DFT results

ordered Cd0.25Zn0.75S [P3m1] by Stillinger-Weber (force field) -> volume 21.0 A^3/atom
manganese(II) telluride (MnTe) [Cmc21], -0.75% uniaxial strain parallel to [010] by GGA-PBEsol -> direction-averaged hole mass m_h (harmonic mean) 0.721 m₀, highest spin magnetic moment among all atomic sites 4.027 μ_B [experiment: MnTe (hexagonal, P63/mmc): hole mass = 0.35 m_e (single crystal, 2.5e+17 carriers per cm³, 100 K, p-type, from thermopower and resistivity); unstrained MnTe (NiAs type, P63/mmc): ordered moment = 5 μB (for Mn)]
2H-silicon carbide by PET-MAD-S 1.6 (machine-learned potential) -> wavenumber of the lowest-lying optical phonon at the Brillouin zone centre (negative if imaginary) 261.6 cm-1
Pb3SnSTe3 [P4/mmm], under biaxial strain of +1% in the (001) plane, other dimensions fixed by GGA-PBEsol -> ΔE vs. the undeformed cell 2.523 meV/atom, mean in-plane stress σ_∥ (positive = tensile) 1.296 GPa